crystal	case	method	remark	result
aqueous [Cd(C2H5O7P2)(H2O)4]⁻	octahedral, singlet, ligand bound by 2 phosphoryl O, protonated at alcohol O and phosphoryl O; ligand, in any protonation state: 1-hydroxyethane-1,1-diphosphonate	B3LYP-D4/C-PCM with no outer waters	-	highest vibrational wavenumber in the harmonic approximation 3828 1/cm
alpha-Al₂O₃	(Zr_Al + Zr_Al) complex, charge-state-specific ground-state geometry	DD-r2SCAN	the supercell may bias an open shell's anisotropy; not checked against measurements	min eig(Pij), elastic dipole tensor, q = +1, EF − E_VBM = 0 (positive for expansion) 34.9 eV; intermediate principal double-force moment of the defect (elastic dipole, positive = expansive), charge +1, Fermi level at the top of the valence band 40.1 eV; maximum principal elastic dipole, charge +1, EF − E_VBM = 0 (positive for expansion) 40.1 eV